crystal, method, remark, zero-point energy correction to the permeation barrier from the adsorption site [eV]
"one Br atom on free-standing monolayer 1H-MoS2 with two S vacancies, one in each face and as close as they can be", r2SCAN+rVV10, bonds of the sheet break open; new bonds form within the sheet; the atom probably desorbs more easily than it passes, 0.00